crystal; symmetry; theory; result
Hf4NbMoN6; Amm2; DFT (r2SCAN); Debye temperature from elastic wave velocities 548.0 K
Cu₃Au₄Fe; Pmmm, No. 47; DFT-PBEsol; frequency of the lowest Γ-point optical mode (negative values denote imaginary frequencies) -29.10 cm-1
Cr₂B₃; Cmcm, No. 63; hybrid DFT (HSE06); E_f 0.0 eV atom⁻¹
Rb₂GeBr₃Cl₂I; P1, No. 1; PET-MAD-S 1.6 (machine-learned potential); bulk modulus B 13 GPa